First-principles data

F/TiN(111) (1 ML, adsorbed at the next-layer N sites), reaction Mo(CO)6 → Mo(CO)5* + CO, A = 0.93 nm², P = 10 Pa by transition-state theory on rev-vdW-DF2//r2SCAN+rVV10 (remark: this method missed its lab check on sticking probabilities; the saddle may be that of another motion) → activation energy of the reaction from the adsorbed state, from the local Arrhenius slope at 250 °C 1.60 eV, log10 of the rate constant from the adsorbed state in s⁻¹ at 250 °C -1.4, log10 of the rate constant of the reverse reaction in s⁻¹ at 250 °C 8.6, log10 of the reactive uptake coefficient at 250 °C -16.2
the reaction ring-C6* → chain-C6* on Al-terminated γ-TiAl(110), chain-C6: a chain of bare carbon atoms, ring-C6: a ring of bare carbon atoms by r2SCAN+rVV10//rev-vdW-DF2 (remark: the same calculation in rev-vdW-DF2 missed its lab check; the surface itself rearranges; the slab's lower magnetic state isn't used) → activation energy (E$_a$) relative to the adsorbed reactant state 0.55 eV
gas-phase dissociation BMe(NEt2) → B(NEt2) + CH3 by B2GP-PLYP-D3(BJ)//ωB97X-D3(BJ) (remark: not checked against measurements) → bond dissociation energy at 0 K 2.92 eV
layered hexagonal AlN (layers constrained to be planar) with 16.7% of the cations replaced by B atoms that fill adjacent basal planes one after another, σ = 0, Al$_{40}$B$_8$N$_{48}$ supercell by r2SCAN+rVV10 (remark: not checked against measurements) → lattice parameter a 3.184 Å, unit-cell edge c 4.439 Å